DFT results

[DD-r2SCAN] monoclinic ZrO2, pair made of Si at the Zr position and Si at the Zr position (SiZr–SiZr), charge-state-specific ground-state geometry (remark: not checked against measurements): E(0/+1) - E_VBM = 1.28 eV, pressure derivative of the (+1/0) level position above the valence-band maximum = 7 meV/GPa, d(E_C − E_T)/dp, +1/0 level = -5 meV/GPa
[HSE06 hybrid DFT] orthorhombic PbZrO3, interstitial As atom (As_i) (remark: a lower state may be missing; an unsure finite-size correction; the host's gap is unsure; this method missed its lab check): E(+3/+5) - E_VBM = 1.76 eV, E_CBM - E(+3/+5) = 2.16 eV